Calculated properties

scalar-relativistic r2SCAN run on an isolated pair of neutral Y and Lu atoms, lowest electronic state found finished: energy of the highest occupied orbital at an internuclear distance of 0.8 Å = -4.53 eV, energy of the highest occupied orbital at an internuclear distance of 0.9 Å = -4.21 eV, energy of the highest occupied orbital at an internuclear distance of 1 Å = -4.28 eV, energy of the highest occupied orbital at an internuclear distance of 1.1 Å = -3.87 eV, energy of the highest occupied orbital at an internuclear distance of 1.2 Å = -3.56 eV, energy of the highest occupied orbital at an internuclear distance of 1.3 Å = -3.64 eV
RPBE//rev-vdW-DF2 run on the reaction N2H4* → NH2NH* + H* on Rh(111) precovered with 7.9 NH per nm², 1.01 nm² cell (remark: not checked against measurements; the layer rearranges into a higher form than its reference, and a lower one may exist) finished: reaction energy with each species adsorbed separately = 1.12 eV